monoclinic K2AcSbS4 (space group P2/m, No. 10) was studied in mBEEF, where its formation energy equals -1.4 eV/atom.